Simulation summary

| Formula | Symmetry | Case | Functional | CBM depth below vacuum [eV] |
|---|---|---|---|---|
| VTe2H | R3m | atomically thin sheet, 3 layers | HSE06+D3 | 3.84 |